DFT results

| Crystal | Space group | System | Theory | Remark | Axial part (A∥ − A_iso)/2 of the niobium-93 hyperfine tensor [MHz] |
|---|---|---|---|---|---|
| α-alumina | R-3c, No. 167 | niobium replacing aluminum, charge 0, spin 1, about C3 symmetry, nucleus: Nb with 6 O at 2.04 to 2.13 Å, part of the defect and with the most spin | PBEsol on HSE06 geometries | transition-metal guests' couplings missed their lab check; the orbital term is left out, and may be large | -40.9 |
| monoclinic ZrO2 | P21/c | Nb on Zr's site, charge -1, spin 1, about C1 symmetry, nucleus: Nb with 7 O at 2.11 to 2.28 Å, part of the defect and with the most spin | PBEsol on HSE06 geometries | transition-metal guests' couplings missed their lab check; the orbital term is left out, and may be large | 23.8 |
| MgO | Fm-3m | Nb on Mg's site, charge +1, spin 1, about D4h symmetry, nucleus: Nb with 6 O at 2.11 to 2.18 Å, part of the defect and with the most spin | HSE06 | transition-metal guests' couplings missed their lab check; the orbital term is left out, and may be large | 48.6 |
| monoclinic hafnium oxide | - | hydrogen interstitial adjacent to niobium replacing hafnium, charge -1, spin 1/2, about C1 symmetry, nucleus: Nb with 1 H at 1.76 Å and 7 O at 2.08 to 2.32 Å, part of the defect and with the most spin | HSE06 | transition-metal guests' couplings missed their lab check; the orbital term is left out, and may be large | -98.9 |
| β-gallium oxide | - | niobium replacing gallium, charge +1, spin 1/2, on the Ga site with 6 O at a mean 2.00 Å, about Cs symmetry, nucleus: Nb with 6 O at 1.97 to 2.14 Å, part of the defect and with the most spin | r2SCAN on HSE06 geometries | transition-metal guests' couplings missed their lab check; the orbital term is left out, and may be large; in a test radical the isotropic part was over 25% off the all-electron value | -94.1 |